r2SCAN molecular dynamics gives one impact of a neutral 8 eV He atom on pristine tungsten (100) surface (incident along the normal, on a line that passes 0.81 Å from W at the top and 1.67 Å from W 1.5 Å below the top, slab at 0 K) (remark: not checked against measurements; one trajectory, not a mean) an outgoing kinetic energy of the scattered helium projectile of 7.68 eV, a percentage of initial kinetic energy retained by the reflected helium of 96.0 %, an outgoing angle of the reflected helium atom with respect to the surface normal of 58 degrees and an angle between the incident and final velocities of the scattered He of 122 degrees.